Simulation summary

Within r2SCAN+rVV10, HgCd2Te2Se [I-4m2] is found to have a bulk modulus of 46 GPa.

MoCr7 [R-3m] was studied in r2SCAN meta-GGA, where its magnetic moment per atom equals 0.00 μB per atom.

BiInTe [Pnma] was studied in r2SCAN meta-GGA, where its bulk modulus equals 20 GPa.

Y2TeS2 [Immm] was studied in r2SCAN+rVV10, where its enthalpy of formation equals -2.17 eV atom⁻¹.

Within HSE06, with r2SCAN's spin-orbit correction, Na2ZnGeO4 [Pc] is found to have a calculated energy gap of the photodiode's absorbing layer of 4.53 eV.

Within r2SCAN meta-GGA, FeCoB [Fmmm] is found to have a bulk modulus of 263 GPa.

Within r2SCAN meta-GGA, Ti2SiC MAX phase is found to have an electrical resistivity of a square nanowire 8 nm wide at 300 K (r2SCAN, with any SOC correction) of 26.3 μΩ cm, a τ_Drude (300 K, r2SCAN, SOC-corrected where applicable) of 12.3 fs, an electrical resistivity due to phonon scattering at 77 K in the Ziman approximation, using r2SCAN with any correction for spin-orbit interaction of 1.92 μΩ cm, an unscreened plasma frequency (r2SCAN, spin-orbit corrected where applicable) of 4.74 eV, a d ln ρe-ph/dT at T = 300 K (r2SCAN, SOC-corrected where applicable) of 0.413 % per K and a resistivity anisotropy ρ_max/ρ_min (r2SCAN, with any spin-orbit correction) of 1.11.

DyTiFe5Co6 [Imm2] was studied in r2SCAN meta-GGA (remark: 4f moments left out), where its largest atomic magnetic moment equals 2.87 μB, its magnetization equals 1.46 T, its Fermi-level spin polarization magnitude equals 53 % and its E(lowest non-FM order) − E(FM) equals 89 meV per magnetic atom.